Simulation summary

Calculations on a Cl atom (in ClH2OSi; bonded to Si) of the adsorbed product of the step O-SiHCl2* + H2O → O-SiHCl(OH)* + HCl (earlier: SiHCl3 binds at O-H and loses Cl as HCl) on (101)-oriented α-cristobalite SiO2 with a single-silanol surface concentration of 4.9 × 10¹⁴ cm⁻² (at a coverage of 0.61/nm²) with HSE06 ΔSCF on r²SCAN+rVV10 geometries (remark: not checked against measurements; the product may have lower forms) yield an E_B(Cl 2p3/2) − E_B(Cl 2p3/2, Cl bonded to Si in SiHCl3 gas) of -0.82 eV.